the reaction Ru(acac)(CO)* → Ru(acac)* + CO* on Ru(10-11) (acac: acetylacetonate) was studied in harmonic transition-state theory on optB88-vdW//rev-vdW-DF2 (remark: the same calculation in rev-vdW-DF2 missed its lab check on barriers), where its 200 °C forward rate constant, log10(k/s⁻¹) equals 8.3, its 300 °C forward rate constant, log10(k/s⁻¹) equals 9.1 and its 400 °C forward rate constant, log10(k/s⁻¹) equals 9.7.

H atom transfer from adsorbed C₂H₄ to the Si-terminated Mo₃Si(110) surface, leaving CH₂CH* was studied in harmonic transition-state theory on rev-vdW-DF2 (remark: this method missed its lab check on barriers), where its 200 °C forward rate constant, log10(k/s⁻¹) equals 6.7, its 300 °C forward rate constant, log10(k/s⁻¹) equals 7.7, its 400 °C forward rate constant, log10(k/s⁻¹) equals 8.4, its log10 of the reverse rate constant in s⁻¹ at 300 °C, per site at unit coverages equals 8.6 and its reactive sticking coefficient at 300 °C (log10) equals -2.3.

*CH₃N(C)CH₂ + *O → *CH₃N(C)CH + *OH on Ni(111) was studied in harmonic transition-state theory on r2SCAN+rVV10//rev-vdW-DF2 (remark: the same calculation in rev-vdW-DF2 missed its lab check on barriers), where its log₁₀(k1/s⁻¹), forward step, per site with θ = 1 for each adsorbed reactant, T = 200 °C equals -0.7, its log₁₀(k1/s⁻¹), forward step, per site with θ = 1 for each adsorbed reactant, T = 300 °C equals 1.8, its log₁₀(k1/s⁻¹), forward step, per site with θ = 1 for each adsorbed reactant, T = 400 °C equals 3.6 and its log10 of the reverse rate constant in s⁻¹ at 300 °C, per site at unit coverages equals 2.0.

the reaction SiBr* + H* → HBr* + Si* on Si-terminated C54-TiSi2(111) was studied in harmonic transition-state theory on RPBE//rev-vdW-DF2 (remark: only an estimate, as no saddle converged), where its log₁₀(k1/s⁻¹), forward step, per site with θ = 1 for each adsorbed reactant, T = 200 °C equals -1.8, its log₁₀(k1/s⁻¹), forward step, per site with θ = 1 for each adsorbed reactant, T = 300 °C equals 0.9 and its log₁₀(k1/s⁻¹), forward step, per site with θ = 1 for each adsorbed reactant, T = 400 °C equals 2.8.

the decomposition of surface-bound AlH₂Cl to surface-bound AlHCl and hydrogen adatom on Cu(111) was studied in harmonic transition-state theory on rev-vdW-DF2 (remark: this method missed its lab check on barriers), where its 200 °C forward rate constant, log10(k/s⁻¹) equals 12.8, its 300 °C forward rate constant, log10(k/s⁻¹) equals 12.8, its 400 °C forward rate constant, log10(k/s⁻¹) equals 12.8, its log10 of the reverse rate constant in s⁻¹ at 300 °C, per site at unit coverages equals 11.6 and its reactive sticking coefficient at 300 °C (log10) equals 0.0.

CH₃C(CH₂)NC(CH₃)N* → CH₃C(CH)NC(CH₃)N* + H* on Al/Ni-terminated NiAl(110) was studied in harmonic transition-state theory on r2SCAN+rVV10//rev-vdW-DF2 (remark: the same calculation in rev-vdW-DF2 missed its lab check on barriers), where its 200 °C forward rate constant, log10(k/s⁻¹) equals 7.5, its 300 °C forward rate constant, log10(k/s⁻¹) equals 8.2, its 400 °C forward rate constant, log10(k/s⁻¹) equals 8.8 and its log10 of the reverse rate constant in s⁻¹ at 300 °C, per site at unit coverages equals 6.2.

the reaction Ir(hfac)(CO)2* + O* → Ir(CO)2* + CF3C(O)2CHC(CF3)O* on Ir(211) (hfac: hexafluoroacetylacetonate) was studied in harmonic transition-state theory on optB88-vdW//rev-vdW-DF2 (remark: the same calculation in rev-vdW-DF2 missed its lab check on barriers; the path may rise further; only an estimate, as no saddle converged), where its log₁₀(k1/s⁻¹), forward step, per site with θ = 1 for each adsorbed reactant, T = 200 °C equals -4.3, its log₁₀(k1/s⁻¹), forward step, per site with θ = 1 for each adsorbed reactant, T = 300 °C equals -1.1, its log₁₀(k1/s⁻¹), forward step, per site with θ = 1 for each adsorbed reactant, T = 400 °C equals 1.1 and its log10 of the reverse rate constant in s⁻¹ at 300 °C, per site at unit coverages equals 2.5.

Within harmonic transition-state theory on rev-vdW-DF2, the conversion of surface-bound WOCl₄ and BH₂ into surface-bound WOCl₃ and BH₂Cl on W(110) (remark: this method missed its lab check on barriers; only an estimate, as no saddle converged; further bonds break past the saddle) is found to have a log₁₀(k1/s⁻¹), forward step, per site with θ = 1 for each adsorbed reactant, T = 200 °C of 7.3, a log₁₀(k1/s⁻¹), forward step, per site with θ = 1 for each adsorbed reactant, T = 300 °C of 8.2, a log₁₀(k1/s⁻¹), forward step, per site with θ = 1 for each adsorbed reactant, T = 400 °C of 8.9 and a log10 of the reverse rate constant in s⁻¹ at 300 °C, per site at unit coverages of 5.7.

the reaction Al(iPr-amd)(C2H5)* → Al(C2H5)* + iPr-amd* on Al-terminated θ-CuAl2(001) (iPr-amd: N,N'-diisopropylacetamidinate) was studied in harmonic transition-state theory on optB88-vdW//rev-vdW-DF2 (remark: the same calculation in rev-vdW-DF2 missed its lab check on barriers; DFT didn't follow the whole path), where its 200 °C forward rate constant, log10(k/s⁻¹) equals 1.7, its 300 °C forward rate constant, log10(k/s⁻¹) equals 3.8, its 400 °C forward rate constant, log10(k/s⁻¹) equals 5.3 and its log10 of the reverse rate constant in s⁻¹ at 300 °C, per site at unit coverages equals 4.2.

*NH₃ + *I → *NH₂ + *HI on Rh(111) was studied in harmonic transition-state theory on RPBE//rev-vdW-DF2 (remark: only an estimate, as no saddle converged), where its log₁₀(k1/s⁻¹), forward step, per site with θ = 1 for each adsorbed reactant, T = 200 °C equals -13.0, its log₁₀(k1/s⁻¹), forward step, per site with θ = 1 for each adsorbed reactant, T = 300 °C equals -8.4, its log₁₀(k1/s⁻¹), forward step, per site with θ = 1 for each adsorbed reactant, T = 400 °C equals -5.2 and its log10 of the reverse rate constant in s⁻¹ at 300 °C, per site at unit coverages equals 8.7.

Within harmonic transition-state theory on optB88-vdW//rev-vdW-DF2, the reaction cyclo[CH2CH2CHCHCH]* → CpH* + H* on Mo(110) (remark: the same calculation in rev-vdW-DF2 missed its lab check on barriers) is found to have a 200 °C forward rate constant, log10(k/s⁻¹) of 11.5, a 300 °C forward rate constant, log10(k/s⁻¹) of 11.7, a 400 °C forward rate constant, log10(k/s⁻¹) of 11.8 and a log10 of the reverse rate constant in s⁻¹ at 300 °C, per site at unit coverages of 6.2.

the reaction Ni(tmeda)Cl2* + SiI3* → Ni(tmeda)Cl* + SiClI3* on Si-terminated NiSi2(111) (tmeda: tetramethylethylenediamine) was studied in harmonic transition-state theory on optB88-vdW//rev-vdW-DF2 (remark: the same calculation in rev-vdW-DF2 missed its lab check on barriers; the path may rise further; only an estimate, as no saddle converged), where its log₁₀(k1/s⁻¹), forward step, per site with θ = 1 for each adsorbed reactant, T = 200 °C equals 4.0, its log₁₀(k1/s⁻¹), forward step, per site with θ = 1 for each adsorbed reactant, T = 300 °C equals 5.4, its log₁₀(k1/s⁻¹), forward step, per site with θ = 1 for each adsorbed reactant, T = 400 °C equals 6.3 and its log10 of the reverse rate constant in s⁻¹ at 300 °C, per site at unit coverages equals 2.1.

Within harmonic transition-state theory on optB88-vdW//rev-vdW-DF2, H atom transfer from adsorbed CH₃NCH₂ to the Si-terminated TaSi₂(101̄2) surface, leaving CH₃NCH* (remark: the same calculation in rev-vdW-DF2 missed its lab check on barriers) is found to have a 200 °C forward rate constant, log10(k/s⁻¹) of 5.1, a 300 °C forward rate constant, log10(k/s⁻¹) of 6.5, a 400 °C forward rate constant, log10(k/s⁻¹) of 7.5, a log10 of the reverse rate constant in s⁻¹ at 300 °C, per site at unit coverages of 6.4 and a reactive sticking coefficient at 300 °C (log10) of 0.0.

the reaction Al(MeCp)I* → AlI* + (MeCp)* on Al/Sc-terminated Al3Sc(111) was studied in harmonic transition-state theory on r2SCAN+rVV10//rev-vdW-DF2 (remark: the same calculation in rev-vdW-DF2 missed its lab check on barriers; an adsorbate has partly split), where its 200 °C forward rate constant, log10(k/s⁻¹) equals 9.7, its 300 °C forward rate constant, log10(k/s⁻¹) equals 10.1 and its 400 °C forward rate constant, log10(k/s⁻¹) equals 10.4.

the reaction NiF₂(a) → NiF(a) + F(a) on δ-Ni₂Si(100), Ni termination, b < a < c axis convention was studied in harmonic transition-state theory on r2SCAN+rVV10//rev-vdW-DF2 (remark: the same calculation in rev-vdW-DF2 missed its lab check on barriers; a pose with a barely broken bond is lower; may include the slab's own magnetism; no saddle, as the path falls straight to the products), where its 200 °C forward rate constant, log10(k/s⁻¹) equals 13.0, its 300 °C forward rate constant, log10(k/s⁻¹) equals 13.1 and its 400 °C forward rate constant, log10(k/s⁻¹) equals 13.1.

Within harmonic transition-state theory on rev-vdW-DF2, H atom transfer from adsorbed SiH₃I to the Si-terminated NbSi₂(101̄2) surface, leaving SiH₂I* (remark: this method missed its lab check on barriers; it probably has a faster way to split; the saddle is mainly another motion than the bond's breaking) is found to have a 200 °C forward rate constant, log10(k/s⁻¹) of 10.9, a 300 °C forward rate constant, log10(k/s⁻¹) of 11.1, a 400 °C forward rate constant, log10(k/s⁻¹) of 11.3 and a reactive sticking coefficient at 300 °C (log10) of -0.5.